Relaxed structures from a DFT study of Si3H8 adsorbed on Co/Si-terminated CoSi(100) precovered with 1.9 (EtCp) per nm²

They can include metastable forms and reference structures, such as a clean host or a free molecule. Learned potentials proposed many of the starting structures, and made any amorphous part.

A slab (C21Co64H35Si67), relaxed in rev-vdW-DF2 with the first 64 atoms held:
187
Lattice="12.4992 0 0 0 12.4992 0 0 0 30" pbc="T T F"
Co 0 2.219 6
Co 6.25 2.219 6
Co 3.125 5.344 6
Co 9.374 5.344 6
Co 0 8.469 6
Co 6.25 8.469 6
Co 3.125 11.594 6
Co 9.374 11.594 6
Si 0.983 0 6.055
Si 7.232 0 6.055
Si 4.107 3.125 6.055
Si 10.357 3.125 6.055
Si 0.983 6.25 6.055
Si 7.232 6.25 6.055
Si 4.107 9.374 6.055
Si 10.357 9.374 6.055
Si 4.687 0.58 6.874
Si 10.937 0.58 6.874
Co 2.468 1.562 6.929
Co 8.718 1.562 6.929
Si 1.562 3.704 6.874
Si 7.812 3.704 6.874
Co 5.593 4.687 6.929
Co 11.842 4.687 6.929
Si 4.687 6.829 6.874
Si 10.937 6.829 6.874
Co 2.468 7.812 6.929
Co 8.718 7.812 6.929
Si 1.562 9.954 6.874
Si 7.812 9.954 6.874
Co 5.593 10.937 6.929
Co 11.842 10.937 6.929
Co 4.687 2.468 8.21
Co 10.937 2.468 8.21
Co 1.562 5.593 8.21
Co 7.812 5.593 8.21
Co 4.687 8.718 8.21
Co 10.937 8.718 8.21
Co 1.562 11.842 8.21
Co 7.812 11.842 8.21
Si 0.58 1.562 8.264
Si 6.829 1.562 8.264
Si 3.704 4.687 8.264
Si 9.954 4.687 8.264
Si 0.58 7.812 8.264
Si 6.829 7.812 8.264
Si 3.704 10.937 8.264
Si 9.954 10.937 8.264
Co 5.344 0 9.139
Co 11.594 0 9.139
Si 3.125 0.983 9.084
Si 9.374 0.983 9.084
Co 2.219 3.125 9.139
Co 8.469 3.125 9.139
Si 0 4.107 9.084
Si 6.25 4.107 9.084
Co 5.344 6.25 9.139
Co 11.594 6.25 9.139
Si 3.125 7.232 9.084
Si 9.374 7.232 9.084
Co 2.219 9.374 9.139
Co 8.469 9.374 9.139
Si 0 10.357 9.084
Si 6.25 10.357 9.084
Co 0.019 2.235 10.428
Co 6.259 2.232 10.424
Co 3.153 5.346 10.423
Co 9.395 5.348 10.421
Co 0.01 8.461 10.418
Co 6.262 8.463 10.42
Co 3.139 11.607 10.423
Co 9.388 11.591 10.417
Si 0.983 0.011 10.485
Si 7.235 0.003 10.483
Si 4.108 3.125 10.509
Si 10.364 3.131 10.498
Si 0.99 6.254 10.485
Si 7.232 6.251 10.495
Si 4.104 9.359 10.484
Si 10.354 9.357 10.491
Si 4.705 0.562 11.304
Si 10.945 0.575 11.295
Co 8.74 1.533 11.299
Si 1.604 3.69 11.33
Si 7.828 3.688 11.297
Co 11.86 4.69 11.339
Si 4.699 6.796 11.35
Si 10.953 6.804 11.347
Co 2.468 7.786 11.323
Co 8.72 7.779 11.328
Si 1.559 9.945 11.286
Si 7.82 9.945 11.286
Co 5.601 10.904 11.3
Co 11.845 10.909 11.292
Co 2.477 1.55 11.371
Co 5.605 4.675 11.361
Co 4.707 2.433 12.619
Co 10.998 2.491 12.621
Co 1.632 5.615 12.583
Co 7.876 5.593 12.593
Co 4.697 8.696 12.577
Co 10.946 8.693 12.592
Co 1.588 11.861 12.575
Co 7.869 11.874 12.587
Si 0.617 1.541 12.825
Si 6.856 1.538 12.847
Si 9.989 4.686 12.84
Si 3.722 10.924 12.815
Si 9.987 10.915 12.825
Si 3.728 4.653 12.869
Si 0.586 7.781 12.869
Si 6.838 7.774 12.856
Co 8.48 3.057 13.393
Si 0.127 4.055 13.437
Co 2.184 9.365 13.373
Co 8.445 9.361 13.375
Si 0.069 10.301 13.431
Si 6.34 10.274 13.422
Co 5.399 12.387 13.4
Co 11.588 12.442 13.392
Si 9.479 0.937 13.453
Si 6.372 4.013 13.471
Si 3.225 0.837 13.572
Co 2.215 3.055 13.574
Co 5.408 6.11 13.553
Co 11.661 6.108 13.57
Si 3.15 7.219 13.575
Si 9.398 7.204 13.589
H 5.458 0.027 15.28
H 8.83 9.603 15.328
C 1.861 2.041 15.432
C 10.721 5.908 15.441
C 4.496 6.03 15.445
H 2.462 9.631 15.369
C 2.774 0.855 15.52
H 0.784 1.946 15.57
C 5.696 6.753 15.649
C 9.581 6.884 15.555
C 3.36 7.001 15.553
H 10.584 4.848 15.656
H 4.365 4.977 15.653
C 11.916 6.637 15.677
C 2.623 3.18 15.792
H 2.366 12.378 15.806
H 0.377 6.18 15.912
H 6.658 6.294 15.868
H 2.199 4.152 16.043
H 8.64 6.537 15.997
H 2.42 6.672 16.013
C 5.34 8.117 16.003
C 3.977 8.261 16.004
H 10.89 10.889 15.998
C 4.015 1.356 16.127
H 6.784 2.013 16.114
C 11.551 7.991 16.066
C 10.187 8.129 16.064
C 3.933 2.724 16.223
H 6.056 8.915 16.204
C 3.191 9.507 16.224
H 3.85 10.388 16.176
C 5.223 0.509 16.298
H 12.267 8.781 16.293
C 9.375 9.355 16.296
H 4.746 3.364 16.562
C 10.139 10.591 16.748
C 6.48 1.205 16.797
H 7.317 0.494 16.864
H 9.458 11.443 16.889
H 4.992 12.121 16.915
H 8.548 9.127 16.994
C 2.373 9.513 17.52
H 1.717 8.632 17.582
H 1.743 10.414 17.586
H 10.66 10.406 17.7
H 6.318 1.638 17.796
H 3.039 9.495 18.396
H 12.348 6.559 19.339
H 12.412 10.195 19.606
H 1.978 7.221 20.285
Si 0.502 7.18 20.536
Si 12.202 9.365 20.831
H 10.741 9.34 21.141
H 0.417 10.014 21.971
H 0.599 4.529 22.352
Si 0.052 5.914 22.458
H 11.075 5.831 22.667
H 0.661 6.579 23.649

A slab (C21Co64H35Si67), relaxed in rev-vdW-DF2 with the first 64 atoms held:
187
Lattice="12.4992 0 0 0 12.4992 0 0 0 30" pbc="T T F"
Co 0 2.219 6
Co 6.25 2.219 6
Co 3.125 5.344 6
Co 9.374 5.344 6
Co 0 8.469 6
Co 6.25 8.469 6
Co 3.125 11.594 6
Co 9.374 11.594 6
Si 0.983 0 6.055
Si 7.232 0 6.055
Si 4.107 3.125 6.055
Si 10.357 3.125 6.055
Si 0.983 6.25 6.055
Si 7.232 6.25 6.055
Si 4.107 9.374 6.055
Si 10.357 9.374 6.055
Si 4.687 0.58 6.874
Si 10.937 0.58 6.874
Co 2.468 1.562 6.929
Co 8.718 1.562 6.929
Si 1.562 3.704 6.874
Si 7.812 3.704 6.874
Co 5.593 4.687 6.929
Co 11.842 4.687 6.929
Si 4.687 6.829 6.874
Si 10.937 6.829 6.874
Co 2.468 7.812 6.929
Co 8.718 7.812 6.929
Si 1.562 9.954 6.874
Si 7.812 9.954 6.874
Co 5.593 10.937 6.929
Co 11.842 10.937 6.929
Co 4.687 2.468 8.21
Co 10.937 2.468 8.21
Co 1.562 5.593 8.21
Co 7.812 5.593 8.21
Co 4.687 8.718 8.21
Co 10.937 8.718 8.21
Co 1.562 11.842 8.21
Co 7.812 11.842 8.21
Si 0.58 1.562 8.264
Si 6.829 1.562 8.264
Si 3.704 4.687 8.264
Si 9.954 4.687 8.264
Si 0.58 7.812 8.264
Si 6.829 7.812 8.264
Si 3.704 10.937 8.264
Si 9.954 10.937 8.264
Co 5.344 0 9.139
Co 11.594 0 9.139
Si 3.125 0.983 9.084
Si 9.374 0.983 9.084
Co 2.219 3.125 9.139
Co 8.469 3.125 9.139
Si 0 4.107 9.084
Si 6.25 4.107 9.084
Co 5.344 6.25 9.139
Co 11.594 6.25 9.139
Si 3.125 7.232 9.084
Si 9.374 7.232 9.084
Co 2.219 9.374 9.139
Co 8.469 9.374 9.139
Si 0 10.357 9.084
Si 6.25 10.357 9.084
Co 0.019 2.235 10.427
Co 6.259 2.232 10.424
Co 3.153 5.346 10.422
Co 9.396 5.348 10.42
Co 0.01 8.461 10.418
Co 6.263 8.462 10.42
Co 3.139 11.606 10.423
Co 9.388 11.591 10.417
Si 0.983 0.011 10.484
Si 7.234 0.003 10.483
Si 4.108 3.124 10.509
Si 10.364 3.13 10.497
Si 0.991 6.254 10.484
Si 7.232 6.251 10.494
Si 4.104 9.359 10.484
Si 10.354 9.357 10.49
Si 4.705 0.562 11.304
Si 10.945 0.575 11.295
Co 8.739 1.533 11.299
Si 1.605 3.69 11.33
Si 7.828 3.687 11.297
Co 11.86 4.69 11.338
Si 4.7 6.795 11.349
Si 10.952 6.803 11.346
Co 2.467 7.787 11.323
Co 8.72 7.779 11.327
Si 1.558 9.945 11.287
Si 7.82 9.945 11.285
Co 5.601 10.904 11.299
Co 11.845 10.909 11.291
Co 2.477 1.55 11.37
Co 5.604 4.674 11.362
Co 4.707 2.432 12.621
Co 10.998 2.491 12.62
Co 1.632 5.614 12.582
Co 7.877 5.592 12.592
Co 4.698 8.694 12.577
Co 10.946 8.693 12.592
Co 1.588 11.86 12.574
Co 7.869 11.873 12.588
Si 0.616 1.54 12.823
Si 6.856 1.536 12.85
Si 9.989 4.685 12.837
Si 3.721 10.922 12.814
Si 9.987 10.915 12.826
Si 3.727 4.651 12.869
Si 0.586 7.78 12.869
Si 6.838 7.773 12.858
Co 8.48 3.056 13.393
Si 0.126 4.054 13.436
Co 2.184 9.364 13.375
Co 8.446 9.36 13.374
Si 0.067 10.301 13.43
Si 6.34 10.273 13.421
Co 5.398 12.385 13.4
Co 11.587 12.441 13.392
Si 9.479 0.936 13.455
Si 6.373 4.013 13.473
Si 3.224 0.834 13.572
Co 2.214 3.053 13.572
Co 5.409 6.109 13.553
Co 11.661 6.108 13.568
Si 3.149 7.215 13.571
Si 9.399 7.201 13.586
H 5.458 0.032 15.278
H 8.839 9.61 15.315
C 1.858 2.042 15.432
C 10.723 5.909 15.437
C 4.498 6.032 15.446
H 2.416 9.596 15.357
C 2.77 0.855 15.519
C 3.357 6.996 15.549
H 0.78 1.947 15.567
C 5.693 6.766 15.645
C 9.582 6.883 15.552
H 10.589 4.848 15.652
H 4.375 4.979 15.655
C 11.916 6.641 15.67
C 2.619 3.18 15.795
H 2.36 12.378 15.805
H 0.379 6.187 15.904
H 6.659 6.315 15.867
H 2.195 4.153 16.042
H 8.64 6.534 15.991
H 2.416 6.664 16.004
C 5.328 8.129 15.991
C 3.964 8.263 15.993
H 10.894 10.887 16.022
C 4.011 1.355 16.127
H 6.78 2.011 16.131
C 11.55 7.995 16.059
C 10.185 8.129 16.059
H 3.812 10.392 16.12
C 3.928 2.723 16.226
H 6.039 8.934 16.186
C 3.166 9.504 16.2
C 5.217 0.506 16.298
H 12.264 8.787 16.283
C 9.371 9.354 16.289
H 4.741 3.362 16.567
C 6.472 1.198 16.807
C 10.13 10.586 16.758
H 7.308 0.486 16.872
H 9.449 11.439 16.894
H 4.982 12.114 16.908
H 8.534 9.122 16.974
C 2.372 9.529 17.511
H 1.738 8.635 17.612
H 1.724 10.418 17.562
H 10.635 10.395 17.718
H 6.306 1.624 17.808
H 3.056 9.553 18.373
H 11.547 11.303 19.981
H 0.587 8.012 20.054
H 1.443 11.613 20.086
Si 0.256 11.107 20.844
Si 0.527 8.824 21.306
H 11.882 8.338 22.135
H 1.79 8.614 22.074
H 12.337 1.291 22.54
Si 0.01 12.335 22.826
H 11.314 11.851 23.58
H 1.217 12.157 23.687
